Pt₃S₃Se₂Te (space group P3m1) by rev-vdW-DF2 => average volume per atom 19.8 A^3/atom
Y₃IrAl₃SnGe (space group P-6) by WC => N(E) within ~0.2 eV of EF 0.264 states/eV per atom
Pb2ZnF6 (space group I4/mmm), on the lattice of Ba2ZnF6 by DD-r2SCANH => strong-absorption onset (α = 10 μm⁻¹) 8.209 eV, reflectance R at λ = 589 nm 5.837 %, refractive index at 589 nm 1.637, optical extinction coefficient at a wavelength of 589 nm 0.000, refractive index at 193 nm 1.846, optical extinction coefficient at a wavelength of 193 nm 0.000
Pd2Ge (space group P4/nmm) by SG4 => N(E) within ~0.2 eV of EF 0.178 states/eV per atom